DFT results

amorphous InGaZnO4, O atom (bonded to 1 In, 1 Ga and 1 Zn; 3.43 Å from the defect) at an O vacancy (charge 0; the missing O was bonded to 2 In and 1 Ga; nearest metals In at 1.9 Å, In at 1.9 Å, Ga at 3.0 Å, In at 3.1 Å and Ga at 3.5 Å) by r2SCAN (remark: such values missed their lab check; a learned potential made the glass) -> ¹⁷O quadrupolar coupling constant C_Q -4.88 MHz, quadrupolar asymmetry 0.79